With r2SCAN on r2SCAN+rVV10 geometries, we obtain for the reaction Si-O + HF → Si-F + H-O of one molecule with one Si-O bond in Na2Si2O5 in non-crystalline form (arithmetic mean across 3 typical bonds) (remark: barely checked against measurements; a learned potential made the glass; probably about 0.2 eV too low, to judge by coupled cluster on molecules; the search is unsure in glasses with a metal; at some sites a higher saddle may lie on the way) a transition-state energy relative to the gas-phase molecule and pristine glass of 0.85 eV.
Calculations on an O atom (bonded to 2 Si at 1.64 to 1.65 Å with an angle of 113°; 3.2 Å from the defect's centre; 5.2 Å into the amorphous SiO2 from the interface) at an O vacancy with added H (charge +1; 5.7 Å into the amorphous SiO2 from the interface) in a stack of amorphous SiO2 on amorphous InGaZnO4 (model 2) with r2SCAN ΔSCF on HSE06 geometries (remark: atoms' shifts narrowly missed their lab check; one small model of the interface; includes this model's interface dipole) yield an O 1s chemical shift from the average binding energy in the bulk-like region of the amorphous InGaZnO4 in the absence of the defect of 2.56 eV.
With PBEsol on rescaled r2SCAN geometries, we obtain for S trapped at a vacancy of O in IrO2 (iridium dioxide) (P42/mnm) (remark: not checked against measurements) a log10 of the vacancy concentration per host atom required to trap 50% of the S at 100 °C of -69.4, a log10 of the vacancy concentration per host atom required to trap 50% of the S at 400 °C of -38.5 and a log10 of the vacancy concentration per host atom required to trap 50% of the S at 800 °C of -24.2.
Calculations on the bimolecular gas-phase exchange CrO2Cl2 + AlH(CH3)2 → CrH(O)2Cl + Al(CH3)2Cl with ωB97M-V on a saddle from the learned potential OrbMol-v2 (remark: not checked against measurements; DFT didn't confirm this saddle) yield a ΔE_el(separated reactants → TS) for step 2 of 2 on the singlet potential energy surface of -104.8 kJ mol⁻¹.
With HSE06 ΔSCF on r2SCAN geometries, we obtain for an O atom (neighbours Ga at 1.86 Å (which has 4 O), Zn at 1.92 Å (4 O), In at 2.09 Å (6 O); 2.47 Å from the defect) at an O vacancy holding two H (charge 0; as two H on metals; the missing O was bonded to 1 In and 2 Ga; nearest metals Ga at 2.0 Å, Ga at 2.2 Å, In at 2.7 Å, In at 3.4 Å and In at 3.6 Å) in amorphous In-Ga-Zn-O (In:Ga:Zn = 3:1:1) (remark: not checked against measurements; a learned potential made the glass) an O 1s binding energy relative to the average for oxygen in the defect-free film of -0.25 eV.
With RPBE//r2SCAN+rVV10, we obtain for the reaction Hf* + 4 F* + 3 SiI4(g) → HfFI3(g) + 3 SiFI3(g) at the added Hf atom (originally bonded to 6 F) on HfF4(100) with one added HfF4 unit (1.52 nm² cell) (remark: r2SCAN+rVV10 missed its lab check on which materials etch) a ΔE_rxn per atom removed (overall reaction) of -0.47 eV.
With HSE, we obtain for the nitrogen self-interstitial next to iron substituting for gallium (N_i–Fe_Ga) in α-gallium(III) nitride (charge +1, spin 5/2, about C1 symmetry, nucleus: Ga with 4 N at 1.89 to 1.91 Å, 3.63 Å from the atom with the most spin) (remark: a state with opposed spins is lower; not HSE06's ground state; the isotropic part lacks core polarization) a smallest-magnitude principal value of the ⁶⁹Ga hyperfine tensor of -8.80 MHz, an intermediate-magnitude principal value of the ⁶⁹Ga hyperfine tensor of -9.11 MHz and a principal value of A(⁶⁹Ga) with the greatest magnitude of -14.1 MHz.
Calculations on an In atom (bonded to 5 O; 3.90 Å from the defect) at an O vacancy holding one H (charge +1; as H on metal; the missing O was bonded to 2 In and 2 Zn; nearest metals Zn at 1.9 Å, In at 2.2 Å, In at 2.3 Å, Zn at 2.7 Å and In at 3.8 Å) in amorphous In-Zn mixed oxide with a molar In-to-Zn ratio of 5:1 with LAK on r2SCAN geometries (remark: such values missed their lab check, which had only other elements; a learned potential made the glass) yield a C_Q(¹¹⁵In) of 246 MHz.
With HSE06 ΔSCF, we obtain for a Ga atom (bonded to 2 O at 1.78 to 2.12 Å and 2 N at 1.93 to 1.94 Å; 2.1 Å from the defect's centre; 0.6 Å into the GaN from the interface) at an N vacancy (charge +1; 0.6 Å into the GaN from the interface) in a stack of SiO2/GaN(1-100) stack (remark: atoms' shifts narrowly missed their lab check; one small model of the interface; atoms move off their sites) a Ga 2p binding energy shift with respect to the same atom without the defect of 1.05 eV.
Calculations on the reaction Si2H6* + I* → SiH3SiH2* + HI* on Si-terminated NbSi2(10-12) precovered with 5.2 I per nm² (1.53 nm² cell) with harmonic transition-state theory on r2SCAN+rVV10//rev-vdW-DF2 (remark: the same calculation in rev-vdW-DF2 missed its lab check on clean surfaces' barriers; the surface itself rearranges; an adsorbed state may be short-lived; the barrier may be too high, as the path starts above the reactants' lowest state; the layer rearranges into a higher form than its reference, and a lower one may exist) yield a log10 of the forward rate coefficient in s⁻¹ per surface site at 200 °C, for unit coverages of the reactants of -24.2, a log10 of the forward rate coefficient in s⁻¹ per surface site at 300 °C, for unit coverages of the reactants of -17.9 and a log10 of the forward rate coefficient in s⁻¹ per surface site at 400 °C, for unit coverages of the reactants of -13.4.
Calculations on a missing oxygen atom next to carbon substituting for oxygen (v_O–C_O) in β-gallium(III) oxide (C2/m) (4-fold Ga-coordinated O site (mean distance 2.01 Å) and 3-fold Ga-coordinated O site (mean distance 1.87 Å), total magnetic moment 1 μB for q = -1 and 0 μB for q = -2, metastable configuration for q = -1) with HISS + one-dimensional multiphonon theory with HSE06 coupling (remark: one charge is never the lowest (negative U); such values missed their lab check badly, and real capture can be far faster) yield a direct MPE electron capture cross section at 300 K (initial charge -1) of 4.9e-18 cm².
Calculations on interstitial B (1.2 Å outside the electrode's outer plane; nearest its centre are B at 0.0 Å, O at 1.4 Å and O at 1.4 Å) in a stack of monoclinic ZrO2(010) sandwiched between TiN(001) electrodes with an excess of 5.5 O atoms/nm² with PBEsol on r2SCAN geometries (remark: atoms' shifts narrowly missed their lab check; one small model of the interface; includes a wider rearrangement of the stack) yield a defect-induced O 1s core-level binding energy shift (initial-state approximation, single atom at 1.4 Å from the defect centre, lower-valued of 2 groups there) of 0.69 eV, a defect-induced initial-state O 1s binding-energy shift for one atom 1.4 Å from the defect center (higher-valued of 2 site types at that distance) of 0.76 eV, a defect-induced initial-state N 1s core-level shift for one atom 1.4 Å from the defect center of 0.26 eV, a defect-induced initial-state Ti 2p core-level shift for one atom 2.4 Å from the defect center of -0.78 eV, a defect-induced initial-state Ti 2p core-level shift for one atom 2.5 Å from the defect center of -0.32 eV and a defect-induced Ti 2p core-level binding energy shift (initial-state approximation, single atom at 2.9 Å from the defect centre, lower-valued of 2 groups there) of -0.53 eV.
Calculations on Ag on Sn's site in rutile SnO2 (P42/mnm) (charge 0, spin 1/2, about C2h symmetry, nucleus: O with 2 Sn at 2.02 Å and 1 Ag at 2.17 Å, 2.17 Å from the atom with the most spin, mean of 2 alike) with DD-PBE0 on HSE06 geometries yield an isotropic hyperfine parameter a for ¹⁷O of -74.5 MHz, an axial component of the ¹⁷O hyperfine tensor, (A∥ − A_iso)/2 of -38.4 MHz, a C_Q(¹⁷O) of 7.90 MHz and a site spin magnetisation (Voronoi-cell integration) of 0.234 electrons.
Calculations on the reaction O-V(NMe2)3* + H2O → O-V(NMe2)2(OH)* + HNMe2 (co-reactant's ligand exchange; following O-H* + V(NMe2)4 → O-V(NMe2)3* + HNMe2; the grafted V is bonded to one O of the surface) on α-cristobalite SiO2(101) with 4.9 single silanols per nm² (1.63 nm² cell) with ωB97M-V//r2SCAN+rVV10 with a CCSD(T) cluster correction (remark: r2SCAN+rVV10 missed its lab check on barriers; the reference surface isn't in its lowest form; the reference surface relaxed to a lower form) yield an activation barrier relative to the adsorbed state of 0.33 eV, an apparent activation energy (TS relative to the separated reactants) of -0.21 eV, a reverse barrier height with respect to the products in their adsorbed state of 0.64 eV and an energetic span δE, max(E_j − E_i) with state j after state i, desorption included of 0.80 eV.
Calculations on the 12 O atoms (those within 4 Å of the defect) at an O vacancy (charge +2; the missing O was bonded to 1 In and 2 Ga; nearest metals Ga at 2.1 Å, Ga at 2.2 Å, In at 2.3 Å, Ga at 3.2 Å and In at 3.5 Å) in amorphous In-Ga mixed oxide with a molar In-to-Ga ratio of 2:1 with r²SCAN (remark: not checked against measurements; a learned potential made the glass; without the cell's charged background, about 0.2 eV higher per unit of positive charge) yield an initial-state ⟨E_B(defect) − E_B(no defect)⟩ for the O 1s level of the same atoms of 0.38 eV.
Calculations on oxygen substituting for arsenic next to boron substituting for gallium (O_As–B_Ga) in zinc-blende gallium(III) arsenide (F-43m) (charge -1, Cs symmetry, local vibrational mode: the 3rd highest of 4) with r²SCAN yield a change in harmonic wavenumber when the defect's boron-11 atom is replaced by boron-10 of 10.9 cm-1 and a Δω_harm (¹⁶O → ¹⁸O at the defect O) of -11.3 cm-1.
Calculations on amorphous In-Zn mixed oxide with a molar In-to-Zn ratio of 1:5 (quenched, defect-free, sample ID 6) with LAK ΔSCF on r2SCAN geometries (remark: such values missed their lab check; a learned potential made the glass) yield a change in mean BE(O 1s) − mean BE(In 3d) vs. crystalline In2O3 of 0.04 eV and a change in mean BE(O 1s) − mean BE(Zn 2p) vs. crystalline ZnO of -0.57 eV.
With rev-vdW-DF2, we obtain for the band of the O-H stretch of OH bonded to two Al (one mode per cell) at the reacting site after the step O-SiMe3* + AlMe3 → O-AlMe2* + SiMe4 (earlier: SiMe3(NMe2) binds at O-H and loses NMe2 as HNMe2) on OH-terminated α-Al2O3(0001) with 15.3 bridging OH nm⁻² (supercell cross-section 1.4 nm²) (remark: such values missed their lab check in r2SCAN+rVV10; the product may have lower forms) a harmonic vibrational frequency of 3727 cm-1.
With HSE, we obtain for Au on Zr's site in Pb2ZrTiO6 (R3m) (remark: this charge state isn't settled) a r_min(Au–O), charge state q = -1 of 1.97 Å, a distance of the Au atom from the lattice site, charge -1 of 0.22 Å, a r_min(Au–O), charge state q = -3 of 1.95 Å and a distance of the Au atom from the lattice site, charge -3 of 1.15 Å.
Calculations on SiH3 adsorbed on Si-terminated IrSi(011) (axes b < a < c) with 8.9 Cl per nm² adsorbed beforehand (cell cross-section 1.57 nm^2) with rev-vdW-DF2 yield a net QTAIM charge on the adsorbate of 0.74 e, an adsorption-induced work function change of -0.10 eV and a largest harmonic frequency of the adsorbed species of 2202 cm-1.
With r2SCAN+rVV10, we obtain for the band of the C-H stretch of CH3 bonded to C (the lower in wavenumber of 2 such; one mode per cell) at the reacting site before the step Et* + H* → C2H6 (earlier: C2H6 dissociates at a bond to H) on uncovered (111) face of rhodium (supercell cross-section 1.0 nm²) an average length of the stretching bonds of 1.115 Å and a Cartesian IFC between the bonded atoms in the bond direction of 23.8 eV/Å².
Calculations on the reaction MoO(acac)2* → MoO(acac)* + acac* on Mo(111) (acac: acetylacetonate) with r2SCAN+rVV10//rev-vdW-DF2 (remark: this method puts whole depositions too far uphill) yield a ΔE_r (each adsorbed species calculated separately) of -0.51 eV.
With r2SCAN+rVV10, we obtain for the etch step (*Si)3Si(CH3) + H2O(g) → (*Si)2Si(CH3)(OH) + *SiH (H2O breaking the Si-Si back bond) on H-terminated Si(111) (one H per surface Si atom) (supercell cross-section 1.15 nm²) a difference in outward supercell dipole between the transition state and the starting surface (TS minus surface) of 0.26 e Å, a Hirshfeld charge at the saddle point on the O atom taking part in the reaction of -0.14 e, a Hirshfeld charge at the saddle point on the H atom taking part in the reaction of 0.07 e and a shift in the cell's outward dipole moment in the adsorbed-product state, referenced to the surface before the step of 0.17 e Å.
With LAK on r2SCAN geometries, we obtain for R3m InGaZnO4 with Hf substituted for 4% of the In atoms (4.9×10²⁰ cm⁻³) (Ga and Zn in separate layers, periodic neutral dopants, undoped r2SCAN lattice, site symmetry 3m, no SOC) (remark: the same calculation in HSE06 missed its lab check; another form is close in energy, and other methods may prefer it) a shift of the absorption onset to higher energy on filling the rigid bands of the undoped host with as many electrons of 0.766 eV, an optical effective mass of the undoped host in the rigid-band approximation at the same electron concentration of 0.359 m_0 and an unscreened Drude plasma frequency of the pure host with equivalent rigid-band electron doping of 1.37 eV.
With rev-vdW-DF2, we obtain for near-surface outward diffusion of atomic P in the Si-terminated CoSi2(111) slab (2.0 at./nm² of P, subsurface-to-surface migration between the most stable sites, starting depth up to 2.58 Å) (remark: not checked against measurements; the thin clean slab is slightly more stable with its upper planes slid; metastable, as a structure with a displaced host atom lies over 1 eV lower; the saddle leads to a state with a displaced host atom; not the effective barrier, as the route passes a lower minimum that would trap the atom) a transition-state energy relative to the initial state, excluding zero-point energy of 0.08 eV.
With GGA-PBEsol, we obtain for Ge solute atom at the Σ3 (112) symmetric tilt grain boundary about [1-10] in fcc Cu (one impurity atom per 0.63 nm²) (remark: the same calculation in r2SCAN missed its lab check) a ΔE_seg for the most stable segregation site, bulk Cu substitutional reference (negative = attractive) of -0.11 eV.
Calculations on the reaction SiCl4* → SiCl3* + Cl* on Si-terminated Mo3Si(110) precovered with 11.8 N per nm² (1.35 nm² cell) with optB88-vdW//rev-vdW-DF2 (remark: the same calculation in rev-vdW-DF2 missed its lab check on clean surfaces' barriers; the surface itself rearranges; the layer rearranges into a lower form than its reference; the layer has a lower arrangement that the search missed; counts from the reactant's rearranged layer; may include a further rebuilding of the surface) yield an activation energy (E_a) relative to the adsorbed reactant state of 0.43 eV.
With r²SCAN, we obtain for an O atom (bonded to 3 In; 3.53 Å from the defect) at interstitial H (charge -1; as H on metal; nearest metals In at 1.9 Å, In at 2.0 Å, In at 2.8 Å, In at 3.0 Å and In at 3.3 Å) in am-In2O3 (remark: not checked against measurements; a learned potential made the glass; usually not the lowest form at this charge; without the cell's charged background, about 0.2 eV higher per unit of positive charge; with the core hole its sign may differ) an initial-state chemical shift of the O 1s binding energy from its mean in the defect-free film of -1.09 eV and an initial-state O 1s core-level shift (CLS) from the same atom's binding energy in the pristine structure of -0.14 eV.
Calculations on the ligand transfer F* + BCl3 → Cl* + BFCl2, which hands Cl to a top Ga atom (originally bonded to 5 F) on GaF3(01-12) at its fivefold site (2.01 nm² cell) with ωB97M-V//r2SCAN+rVV10 (remark: not checked against measurements; the ligand ends on another atom) yield a reaction energy from the deepest bound state found to the separated products of 1.19 eV.
With rev-vdW-DF2, we obtain for the decomposition of Si3H8* to SiH3SiH2* + SiH3* on acac-covered Co/Si-terminated CoSi(100) at 2.6 acac/nm² (1.56 nm² cell, acac: acetylacetonate) (remark: this method missed its lab check on clean surfaces' barriers; the clean surface's cell may differ in width) a ΔE_a,app (covered − clean), with gas-phase reference states of 2.60 eV.
Calculations on Si–Si bond scission by HF2⁻ in water for the silicon model cluster SiH2(SiH3)–SiH3 (2 additional explicit H₂O, etchant at 1 mol L⁻¹, associative reaction path) with ωB97M-V/C-PCM//B3LYP-D4 (remark: this method missed its lab check; in ωB97M-V/SMD it lies below a neighboring minimum, so is no barrier from that side) yield a Gibbs free energy of TS2 (Si–Si bond cleavage) relative to the separated reactants at 25 °C of 94.8 kJ mol⁻¹.
With RPBE//r2SCAN+rVV10, we obtain for the reaction H2Se(g) → SeH* + H* (dissociative adsorption; SeH goes to the In atom and H to the P atom) at the two atoms of one dimer (bare In and bare P) on clean InP(001)-2×4 with mixed dimers (slab area 2.77 nm² per cell) (remark: r2SCAN+rVV10 missed its lab check on barriers) an energy barrier relative to the adsorbed reactants of 0.03 eV, a ΔE‡ relative to separated reactants of -0.03 eV and a ΔE‡_rev of 0.97 eV.